We ran HSE on a silicon vacancy near the interface of HfO<sub>2</sub>/SiO<sub>2</sub> on the (110) surface of Si (on the Si side, 4.4 Å from interface 1 (SiO<sub>2</sub> on the top (110) face of Si), site with 4 Si nearest neighbors) (remark: one site in one model; a nearby site is lower; a lower state of another sort isn't counted; this method missed its lab check) and found that its (0/-1) charge transition level above the Si VBM is 0.74 eV, its energy from the 0/-1 defect level up to the conduction band minimum of silicon is 0.39 eV, its 0/-1 trap level above the valence band edge of amorphous SiO<sub>2</sub> is 4.29 eV, its (0/-1) charge transition level below the CBM of amorphous SiO<sub>2</sub> is 3.19 eV, its 0/-1 trap level above the valence band edge of amorphous HfO<sub>2</sub> is 3.60 eV and its (0/-1) charge transition level below the CBM of amorphous HfO<sub>2</sub> is 1.95 eV.

When N on Si's site near the interface of nitrided SiO2 on Si(001) (2.6 Å from interface 1 on the Si side) is calculated with r²SCAN (remark: one site in one model; one charge is only metastable; includes a wider rearrangement of the stack; the same calculation in HSE06 missed its lab check), the (-1/-2) charge transition level above the Si VBM is 0.95 eV.

When the P_Si–H complex near the Si(001)/Si<sub>4</sub>O<sub>5</sub>N<sub>2</sub> interface (7.7 Å from interface 1 on the Si side) is calculated with HISS (remark: one site in one model; a metastable level in HSE06; its depth differs with its charge; the same calculation in HSE06 missed its lab check), the (+2/+1) charge transition level above the Si VBM is 0.64 eV and the (+1/0) charge transition level above the Si VBM is 0.31 eV.